Q: What does DFT-PBEsol give for half-Heusler LaPtBi?
A: The magnetic moment is 0.0 μB/atom.

Task: estimate the DFT-r2SCAN result for the (110) surface of potassium copper telluride (K2Cu2Te5) (Cmcm).
Answer: work function Φ 4.3 eV

Q: What does DFT-r2SCAN give for Ag2CdSiSeS3 (Cm)?
A: The computed lowest direct bandgap is 1.36 eV.

Q: What does TASK give for strontium tungsten oxide (SrWO4) (P4/nbm)?
A: The computed TASK band gap indirectness (E_dir − Eg) is 0.00 eV.